Simulation summary

With TASK, we obtain for near-interface O interstitial in HfO2/Ge(001) (1.1 Å into the Ge from interface 1, the upper (001) face of Ge against HfO2, bonded to 2 Ge at charge +2, bonded to 1 Ge + 1 Hf at charge -2) (remark: one site in one model; one charge is only metastable; includes a wider rearrangement of the stack; its rebonding leaves an atom further out short of a bond; not converged with the cell's size; its depth differs with its charge; the same calculation in HSE06 missed its lab check) a Fermi energy relative to the Ge VBM at which charge states 0 and -1 are equally stable of 1.84 eV and a Fermi energy relative to the Ge VBM at which charge states 0 and -2 are equally stable of 1.13 eV.
With DD-r2SCAN, we obtain for a N_O center in tetragonal GeO2 (total magnetic moment 0 μB for q = +5 and 1 μB for q = +4, metastable configuration at q = +4) (remark: it has rearranged away from the named sites; the same atoms are lower as another defect; an unsure charge correction; from an extrapolated curve; such values missed their lab check) an E(q = +4, R_eq of q = +5) − E(q = +4, R_eq of q = +4) of 1.45 eV and a Huang–Rhys factor in charge state +4, starting from the geometry of charge state +5 of 30.
With rev-vdW-DF2, we obtain for SiH3CH3 adsorbed on the Si-terminated NiSi2(111) surface precovered with 15.6 Si atoms/nm² (in-plane cell area 1.15 nm²) a d(C–H) in the adsorbate of 1.10 angstrom, a d(C–Si) in the adsorbate of 1.88 angstrom and a longest Si-H bond length in the adsorbate of 1.50 angstrom.
Calculations on bulk solid Lu(iPr-guan)3 (hypothetical molecular crystal built by substitution into the Er analogue's structure, P-1, 2 f.u. per primitive cell) with PBE0-D4//rev-vdW-DF2 (remark: the same calculation in rev-vdW-DF2 missed its lab check on differences between like compounds) yield a static energy of sublimation ΔE_sub, phonons and molecular vibrations excluded of 118.5 kJ/mol, a molar sublimation enthalpy Δ_subH_m(298 K) of 115.0 kJ/mol and a D4 dispersion correction to the static sublimation energy of 152.3 kJ/mol.
With ωB97X-D3(BJ), we obtain for the product complex of the gas-phase silylation Ru(CH2CHCH2)2(cod) + Si2H6 → Ru(CH2CHCH2)(SiH3)(cod) + SiH3CH2CHCH2 (singlet; cod: 1,5-cyclooctadiene) a d(Si–C) for the bond formed by the reaction of 1.88 angstrom and a silicon-carbon bond order from Mayer analysis for the bond that the reaction forms of 1.03.
Calculations on InGaZnO4 (R3m) with Ta on 4% of the In sites (4.9×10²⁰ cm⁻³) (crystal with Ga and Zn in separate layers, periodic array of neutral dopants, at the undoped r2SCAN lattice, no spin-orbit coupling) with LAK on r2SCAN geometries (remark: not checked against measurements) yield an electron–dopant scattering potential (rms matrix element × cell volume) for states 0.50 Å⁻¹ apart and 0.80 eV from the band edge of 30 eV Å³.
With r²SCAN, we obtain for a Sc_B center in cubic BAs [F-43m] (total magnetic moment 1 μB for q = +1 and 0 μB for q = 0) (remark: it has rearranged away from the named sites; one charge would lose its carrier to a band; such barriers missed their lab check, and real ones can be far lower) a classical barrier for hole capture at charge state 0 (configuration-coordinate diagram) of 0.14 eV.
With HSE06 on r2SCAN geometries, we obtain for an O atom (bonded to 1 In and 2 Zn; 3.97 Å from the defect) at interstitial H (charge +1; as a hydroxyl; nearest metals In at 2.4 Å, Zn at 2.5 Å, In at 2.6 Å, In at 2.7 Å and In at 3.0 Å) in amorphous InGaZnO_x (In/Ga/Zn molar ratio 5/1/6) (remark: such values missed their lab check; a learned potential made the glass) an electric quadrupole coupling constant C_Q of the O-17 nucleus of -3.37 MHz.